Q: What does r2SCAN give for ReAlSi [P4/nmm]?
A: The cell volume per atom is 13.5 Å^3/atom.

Q: What does PBE give for Mn6ZnGaC2 [Fm-3m]?
A: The maximum atomic magnetic moment μ_max is 1.97 μ_B, the saturation magnetisation μ_0M_s is 0.00 T, the magnitude of the spin polarisation P at the Fermi energy is 0.0 % and the energy by which FM order is favored over the best competing order is -37 meV per magnetic atom.

Q: What does r2SCAN+rVV10 give for HfSiTe [P4/nmm]?
A: The density is 8.35 g/cm^3, the E_hull (compound itself excluded from the hull) is -23 meV per atom, the cohesive energy Ec is 5.48 eV/atom and the DOS(EF) is 0.21 per eV per atom.
Measurements on it find a density of 8.47 g/cm³ (calculated from lattice parameters).

Task: estimate the r2SCAN+U result for FeAuF5 [P-1].
Answer: cell volume per atom 14.2 Å^3/atom

Task: estimate the r2SCAN result for Cs3OH(OH)2·2H2O [Amm2].
Answer: net spin moment 0.00 Bohr magnetons per atom

Q: What does r2SCAN give for HgBF4 [C2]?
A: The density is 5.25 g/cm^3.

Q: What does r2SCAN give for CoPd2AuSn4 [P2/m]?
A: The incompressibility is 116 GPa.

Task: estimate the r2SCAN+U result for CaNiF5 [C2/m].
Answer: computed bandgap 1.52 eV

Task: estimate the PBE result for EuCrN3 [Pm-3m].
Answer: density 7.50 g/cm^3, E_hull (compound itself excluded from the hull) 335 meV per atom, cohesive energy Ec 4.77 eV/atom and DOS(EF) 0.69 per eV per atom

Task: estimate the HSE06 result for La3Cu3Sb4 [I-43d].
Answer: computed bandgap 0.53 eV

Task: estimate the r2SCAN result for clinobarylite (BaBe2Si2O7).
Answer: density 4.01 g/cm^3, E_hull (compound itself excluded from the hull) -39 meV per atom and cohesive energy Ec 6.40 eV/atom
In experiments on BaBe2Si2O7 (barylite, Pna21), the density is 4.038 g/cm³ (calculated from X-ray cell).

Task: estimate the r2SCAN result for NaAg3Bi2O6 [P-6c2].
Answer: net spin moment 0.00 Bohr magnetons per atom

Q: What does r2SCAN give for PbMgTi2O6 [R-3]?
A: The net spin moment is 0.00 Bohr magnetons per atom.

Q: What does r2SCAN give for BaBe2As2 [P-3m1]?
A: The net spin moment is 0.00 Bohr magnetons per atom.

Task: estimate the HSE06 result for LuMg2TaO6 [R3].
Answer: cell volume per atom 11.5 Å^3/atom

Q: What does r2SCAN give for Ra4Bi3O10 [I4/mmm]?
A: The computed bandgap is 0.00 eV.